Simulation summary

Crystal; System; Theory; Remark; ¹⁷O quadrupole coupling constant (C_Q) [MHz]
low-density amorphous structure of InGaZnO4 at 5.53 grams per cubic centimetre; "O atom (bonded to 1 In, 1 Ga and 2 Zn; 3.44 Å from the defect) at interstitial H (charge -1; as a hydroxyl; nearest metals Zn at 2.6 Å, In at 2.8 Å, Ga at 2.9 Å, Ga at 2.9 Å and In at 3.1 Å)"; LAK on r²SCAN geometries; "such values missed their lab check; a learned potential made the glass; it may ionize in a larger cell; metals trap two of the electrons, and in HSE06 such forms are almost never as stable as charge +1"; -3.47